First-principles data

r2SCAN+rVV10 predicts that the band of the Si-O stretch of OH bonded to Hf and Si (one mode per cell) at the reacting site before the step Hf-O-H* + SiMe3(NMe2) → Hf-O-SiMe3* + HNMe2 (earlier: HfCl4 binds at O-H and loses Cl as HCl, then H2O replaces the grafted group's Cl with OH, releasing HCl (three times)) on OH-terminated α-cristobalite SiO₂(101) with 4.9 single Si-OH groups per nm² (1.6 nm² supercell) has an avg. bond length (stretching bonds) of 1.668 angstrom and a k∥ (Cartesian, interatomic, along the bond) of 19.9 eV/Å². rev-vdW-DF2 predicts that the band of the C-C stretch of CH3 bonded to C (mixed with the rock of CH3 bonded to C; the higher in wavenumber of 2 such; one mode per cell) at the reacting site after the step O-H* + Ru(EtCp)(dmpd) → O-Ru(EtCp)* + Hdmpd (dmpd = 2,4-dimethylpentadienyl) on hydroxylated monoclinic HfO2(-111), with 2.3 terminal OH and 2.3 bridging OH per nm² (1.3 nm² cell) (remark: the product may have lower forms) has an avg. bond length (stretching bonds) of 1.527 angstrom. r2SCAN+rVV10 gives the band of the antisymmetric Mo-C stretch of C bonded to Co, three Mo and O (mixed with the Co-C stretch of C bonded to Co, three Mo and O; the lower in wavenumber of 2 such; one mode per cell) at the reacting site after the step CoCp(CO)2 → Co(C5H5)(CO)* + CO* on bare Mo(110) (1.1 nm² cell) (remark: the product may have lower forms) an avg. bond length (stretching bonds) of 2.235 angstrom, a k∥ (Cartesian, interatomic, along the bond) of 3.9 eV/Å² and a proportion of the band due to the named motion of 44 %. r2SCAN+rVV10 gives the band of the symmetric Si-C stretch of CH3 bonded to Si (one mode per cell) at the reacting site after the step N-H* + SiMe3(NMe2) → N-SiMe3* + HNMe2 on amorphous Si₃N₄ surface carrying 4.3 × 10¹⁴ NH₂/cm² and 4.3 × 10¹⁴ NH/cm² (1.2 nm² supercell) (remark: one small patch, and a learned potential made the glass; the product may have lower forms) an avg. bond length (stretching bonds) of 1.873 angstrom and a k∥ (Cartesian, interatomic, along the bond) of 14.3 eV/Å².